ordered Hg0.25Zn0.75Se in P3m1 | DFT-PBE | density 5.847 g/cm³ | mean distance to the nearest neighbour 2.511 Å | lattice constant a 4.133 Å | lattice constant c 13.68 Å | mean distance from the Se site to its 4 nearest neighbours 2.546 Å
ordered Ge0.5Si0.5O2 in P1, C2 atomic arrangement with 75% mixed pairs | DFT-PBE | density 2.821 g/cm³
Ge1 Si3 Ta1 W3 in Pmm2 | DFT-PBEsol | density 12.32 g/cm³ | mean distance to the nearest neighbour 2.607 Å | lattice constant a 2.744 Å | lattice constant b 4.829 Å | lattice constant c 9.042 Å | mean distance from the W site to its 12 nearest neighbours 2.770 Å
C4 Ta1 Zr5 in P3m1 | DFT-PBE | density 7.345 g/cm³ | mean distance to the nearest neighbour 2.252 Å | lattice constant a 3.303 Å | lattice constant c 16.39 Å | mean distance from the Zr site to its first shell of neighbours 2.321 Å